Computed values

Task: estimate the HSE06 hybrid DFT result for V_O+NH near the interface of amorphous Al₂O₃ on amorphous InGaZnO₄ (a-Al₂O₃ side of interface 1, d = 2.0 Å) (remark: one site in one model; not checked against measurements).
Answer: binding energy (positive if bound) relative to a free NH radical (charge +1 before and after) 3.84 eV and binding energy (positive if bound) relative to a free NH radical (charge 0 before and after) 5.24 eV

Task: estimate the HISS result for an O vacancy with an extra NH near the interface between amorphous InGaZnO₄ and its amorphous SiO₂ overlayer (structural model 2) (a-InGaZnO₄ side of interface 1, d = 1.2 Å) (remark: one site in one model; not checked against measurements).
Answer: binding energy (positive if bound) relative to a free NH radical (charge +1 before and after) 3.82 eV, binding energy (positive if bound) relative to a free NH radical (charge 0 before and after) 5.44 eV and binding energy (positive if bound) relative to a free NH radical (Fermi level at the CBM of amorphous InGaZnO4) 5.44 eV